{"compound": "gas-phase ZrHF₃···AlH₃ adduct formed prior to ligand exchange to ZrH₂F₂ and AlH₂F", "system": "total electron spin 0", "method": "ωB97X-D3(BJ)", "Al-F distance (bond that the reaction forms) [Å]": 3.80, "Al-F Mayer bond order (bond that the reaction forms)": 0.00}
{"compound": "hydroxyl-terminated monoclinic HfO₂(1̄11) with 2.3 terminal and 2.3 bridged OH per nm²", "system": "band of the antisymmetric Si-Cl stretch of Cl bonded to Hf and Si (mixed with the antisymmetric Hf-O stretch of O bonded to three Hf and Si; antisymmetric Hf-O stretch of OH bonded to two Hf; one mode per cell) at the reacting site after the step O-H* + SiCl4 → O-SiCl3* + HCl, 1.3 nm² surface cell", "method": "rev-vdW-DF2", "remark": "the product may have lower forms", "mean length of the stretching bonds [Å]": 2.187}
{"compound": "diamond (C)", "system": "O_C-Mg_C pair, charge +1, spin 3/2, about Cs symmetry, nucleus: C with 4 C at 1.52 to 1.55 Å, 5.38 Å from the atom with the most spin, mean of 2 alike", "method": "HSE", "remark": "the ground state is unsure", "principal ¹³C hyperfine value (smallest in size) [MHz]": 7.57, "principal ¹³C hyperfine value (middle in size) [MHz]": 7.67, "principal ¹³C hyperfine value (largest in size) [MHz]": 12.9, "core-polarization part of the isotropic ¹³C hyperfine coupling [MHz]": -1.66}
{"compound": "silicon (001) (clean, 2x1 reconstruction)", "system": "band of the rock of BH2 bonded to Si and Sn (one mode per cell) at the reacting site after the step BH3(g) → BH2* + H* (at the two atoms of one dimer (bare Si and bare Sn)), 2.4 nm² surface cell", "method": "r2SCAN+rVV10", "remark": "not checked against measurements; the product may have lower forms", "infrared intensity (per cell, field normal to the surface) [km/mol]": 0.0}
{"compound": "Ge(100)-(2×1), with one Cl on each dimer atom, after replacing 0.8 Cl per nm² by F", "system": "1.28 nm² cell", "method": "RPBE//r2SCAN+rVV10", "remark": "r2SCAN+rVV10 missed its lab check on level shifts", "shift of the vacuum level from the unmodified surface (against the potential deep in the slab) [eV]": 0.07}
{"compound": "ferroelectric orthorhombic HfO₂ (space group Pca21) with 3.12% of the anion sites occupied by N and 3.12% by F", "system": "uniform P → −P switching, O through the cation planes via Pbcm, unstressed Hf₃₂O₆₀N₂F₂ cell", "method": "r²SCAN", "remark": "not checked against measurements", "switching barrier [meV per formula unit]": 176.8, "energy of the reversed state relative to the start, with the dopants left in place [meV per formula unit]": 11.8, "spontaneous polarization (half the charge switched along c) [μC/cm²]": 67.9}
{"compound": "amorphous phase of In-Ga-Zn-O with 2:3:1 cation stoichiometry", "system": "O atom (bonded to 3 Ga; to 1 In and 2 Ga without the defect; 3.62 Å from the defect) at interstitial H (charge +1; as a hydroxyl; nearest metals Ga at 2.3 Å, Ga at 2.5 Å, Ga at 2.5 Å, Ga at 2.9 Å and Zn at 3.0 Å)", "method": "LAK on r2SCAN geometries", "remark": "such values missed their lab check; a learned potential made the glass; includes a lasting rearrangement of the glass", "quadrupole coupling C_Q of ¹⁷O [MHz]": 4.59}
{"compound": "clean bixbyite In₂O₃(111) surface", "system": "etch step COF2(g) → COF (on 1 In and 1 O) + F (on 2 In), with the surface's In-O parted (COF2 breaking its C-F bond), cell area 1.78 nm²", "method": "rev-vdW-DF2//r2SCAN+rVV10", "remark": "not checked against measurements", "reaction energy (from the separated reactants to the product) [eV]": -2.04}
{"compound": "γ-InSe", "system": "Liᵢ center, chemical potentials referenced to the elemental phases", "method": "HSE", "remark": "a lower state may be missing; not checked against measurements", "formation energy with Fermi level in mid gap [eV]": -1.29, "most stable charge with Fermi level in mid gap [e]": 1, "formation energy with Fermi level at valence band top (charge +1) [eV]": -1.87}
{"compound": "amorphous phase of In-Ga-Zn-O with 1:2:1 cation stoichiometry", "system": "O atom (bonded to 1 In, 1 Ga and 1 Zn; 2.62 Å from the defect) at interstitial H (charge -1; as H on metal; nearest metals Ga at 1.6 Å, Zn at 2.6 Å, Ga at 2.8 Å, Zn at 2.9 Å and In at 3.0 Å)", "method": "HSE06 on r2SCAN geometries", "remark": "such values missed their lab check; a learned potential made the glass; usually not the lowest form at this charge; includes a lasting rearrangement of the glass; the sign means little, as η is near 1", "quadrupole coupling C_Q of ¹⁷O [MHz]": 5.37}
{"compound": "monoclinic ZrO₂", "space_group": "P2₁/c", "system": "Nb_Zr-F_O pair, most stable geometry for each charge state", "method": "r²SCAN", "remark": "the supercell may bias an open shell's anisotropy; not checked against measurements", "slope of the formation energy with tensile biaxial strain in the (001) plane (charge 0) [meV/%]": 10, "slope of the formation energy with tensile strain under uniaxial stress along [100] (charge 0) [meV/%]": -22}
{"compound": "amorphous SiO_x (x = 1.5) in a supercell of composition Si₄₄O₆₆", "system": "one Ar atom, at one cell's bottleneck, in a ring of 7 Si and 5 O atoms, centred 2.28 Å from the nearest atom of the undisturbed glass, closest contact Ar to O 2.66 Å", "method": "PBE0-D3(BJ) on r2SCAN+rVV10 geometries", "remark": "not checked against measurements; the glass is a bond-switching model; the top is approximate, as no saddle converged", "barrier to permeation (highest point of the easiest path through the glass, relative to the free gas) [eV]": 1.40, "barrier to diffusion (highest point of the easiest path through the glass, relative to the lowest site) [eV]": 1.58}
{"compound": "vapor-phase conversion of MoF₆ and GeH₄ into MoHF₅ and GeH₃F by exchange of ligands", "method": "transition-state theory with Eckart tunneling on PBE0-D3(BJ)//ωB97X-D3(BJ)", "remark": "not checked against measurements", "log10 of the rate constant in cm³ molecule⁻¹ s⁻¹ (100 °C, high-pressure limit)": -29.0, "log10 of the rate constant in cm³ molecule⁻¹ s⁻¹ (200 °C, high-pressure limit)": -25.6, "log10 of the rate constant in cm³ molecule⁻¹ s⁻¹ (300 °C, high-pressure limit)": -23.3, "log10 of the rate constant in cm³ molecule⁻¹ s⁻¹ (400 °C, high-pressure limit)": -21.7}
{"compound": "the reaction Ni(tmeda)Cl* + Al(CH3)2Cl2* → Ni(tmeda)(CH3)Cl* + Al(CH3)Cl2* on Al-terminated NiAl(100)", "system": "tmeda: tetramethylethylenediamine", "method": "RPBE//rev-vdW-DF2", "remark": "this method puts whole depositions too far uphill; a bond is so stretched that an adsorbate may be little more than its pieces", "reaction energy (each species adsorbed separately) [eV]": 0.18}
{"compound": "luzonite AlGa₃As₄", "system": "Mg_Al center, ordered alloy, elemental reference states for all atomic chemical potentials", "method": "rev-vdW-DF2 with HSE06 band edges", "remark": "not checked against measurements", "formation energy with Fermi level in mid gap [eV]": 0.36, "most stable charge with Fermi level in mid gap [e]": -1}
{"compound": "Co substituting for Sc at the coincidence interface of Al3Sc(111) with Ti(0001)", "system": "substituting for Sc 3.6 Å from the interface plane, one solute atom per 0.87 nm², matched at 1:4 surface cells, rotated by 0°, Ti strained by -1.6% and -1.6%", "method": "r²SCAN", "remark": "not checked against measurements; an idealized interface, with no sites tried inside the Ti", "segregation energy from a substitutional site in bulk Al3Sc (negative if bound) [eV]": 0.01}